1. Mn4SnSb3 [P-6m2], parallel spin configuration: PBEsol lattice parameter a 3.994 Å, unit cell dimension c 10.84 Å, D_calc 7.803 g/cm³, nearest-neighbor distance averaged over all atoms 2.666 Å
2. MnV2S2Se2 [C2/m], parallel spin configuration: HSE12s maximum atom-resolved spin moment 4.250 Bohr magnetons
3. TaCoNi2 [P4/mmm]: r2SCAN+rVV10 E_f -0.24 eV per atom
4. SrCa3Pt2Pd [R3m], R3m order with 25% unlike pairs: r2SCAN E_f -0.80 eV per atom
5. tetragonal TaRu, uniaxial strain ∥ [001]: +1.5%, transverse dimensions constant: r2SCAN electronic density of states near the Fermi level (within about 0.2 eV) 0.937 states/eV per atom, ⟨v_F⟩ 5.100 10⁵ m/s, E_strain 3.840 meV per atom, applied uniaxial stress (σ > 0 for tension) 5.363 GPa
6. MgFe2O3 [Immm]: PBEsol+DMFT calculated bandgap energy 3.13 eV
7. TiV2Fe [Immm]: MACE-MPA-0 (machine-learned potential) wavenumber of the lowest-lying optical phonon at the Brillouin zone centre (negative if imaginary) 153.2 1/cm
8. Rh5Ge [C2/m]: r2SCAN (remark: doubtful: it includes the strain energy of another functional's geometry) E_f -0.14 eV per atom
9. Nb4Ir4Ga2BiSb [I-4], shear strain of +2.25% between the [110] and [001] directions: HSE06 calculated direct gap E_g,dir 1.031 eV, hole eff. mass (directional harmonic avg.) 0.463 m₀, E_strain 2.637 meV per atom, shearing stress 1.974 GPa
10. W2Mo3Ni [Pmmm]: PBEsol electronic density of states near the Fermi level (within about 0.2 eV) 1.044 states/eV per atom
11. nickel disulfide [P63mc]: r2SCAN+D3(BJ) bulk elastic modulus 55 GPa; vs lab value: NiS2 (vaesite, Pa-3): bulk modulus 109 GPa (linear P-V fit to 4 GPa, static compression)
12. BaAg2GeS4 [I222]: PBEsol Hill-averaged shear modulus G_H 17.86 GPa, Young's modulus (Voigt–Reuss–Hill average) 47.38 GPa, Poisson's ratio (Voigt–Reuss–Hill average) 0.327, longitudinal sound velocity v_l (polycrystalline) 3.712 km/s, S-wave velocity of the polycrystalline material 1.883 km/s